Computed values

crystal & space group & method & computed band gap [eV] \\
\hline
In2Se & P63/mmc & HSE06 hybrid DFT & 0.0 \\